Simulation summary

H_i near the SiO2/4H-SiC interface, polar (0001) and (000-1) faces (1.0 Å into the 4H-SiC from interface 1, the Si face, (0001), of 4H-SiC against SiO2, bonded to 1 C + 1 Si at charge +1, bonded to 3 Si at charge -1) was studied in HSE06 (remark: one site in one model; its depth differs with its charge), where its net magnetic moment (spin only) in charge state -1 equals 0.00 Bohr magnetons, its shortest interatomic distance from the H atom to a bonded neighbour, Si, charge state -1 equals 1.78 Å and its IAO partial charge on H (charge state -1) equals -0.31 e.

Within HSE06, a Ga vacancy with added H near the interface of amorphous SiO2 on amorphous InGaZnO4 (model 2) (2.4 Å deep in a-InGaZnO4, measured from interface 1) (remark: one site in one model; its depth differs with its charge) is found to have a net magnetic moment (spin only) in charge state -1 of 1 Bohr magnetons, a shortest interatomic distance from the H atom to a bonded neighbour, O, charge state -1 of 0.966 Å, an IAO partial charge on H (charge state -1) of 0.39 e and a maximum on-site spin moment from Hirshfeld partitioning, on O, charge state -1 of 0.64 Bohr magnetons.